Simulation summary

With r2SCAN+rVV10, we obtain for interstitial Mg in zinc-blende CdTe (F-43m) a magnesium Bader net charge at a total defect charge of +2 of 1.62 e. Calculations on a neutral Mg atom on Ga's site in clean (2×2)-reconstructed GaAs(111)A surface (1.66 nm² surface cell) with r2SCAN+rVV10 (remark: a carrier lies partly on the slab's underside) yield a Bader charge of Mg in the topmost layer of 1.53 e, a q(Mg) from Bader partitioning, layer 3 of 1.59 e and a q_Bader(Mg), fifth atomic layer of 1.59 e.